1. nitrogen substituting for oxygen in amorphous InGaZnO4 with a low density of 5.24 g/cm³, O site originally coordinated by two Ga at 1.81 and 1.86 Å and one Zn at 2.00 Å: HSE06 (remark: a learned potential made the glass; not checked against measurements, and a related check on crystals missed; one site in one model) ΔE for filling V_O with ½N2 (q = 0 → -1, E_F = E_CBM, negative if favorable) 1.03 eV, ΔE for filling V_O with ½N2 (q = +2 → -1, E_F = E_CBM, negative if favorable) -0.19 eV